Simulation summary

Calculations on trigonal BaCaFe4O8 (space group P-31m, No. 162) with r²SCAN+U yield a shear modulus G of 41.4 GPa, an E-modulus of 109 GPa, a Poisson coefficient of 0.32, a D_calc of 4.48 g/cm3, a bulk modulus B of 102 GPa and an A^U of 0.17.
With r²SCAN+rVV10, we obtain for triclinic C9H13ClN2O2 (space group P-1, No. 2) a shear modulus G of 4.0 GPa, an E-modulus of 10.7 GPa, a Poisson coefficient of 0.35, a D_calc of 1.43 g/cm3, a bulk modulus B of 11.4 GPa and an A^U of 8.0.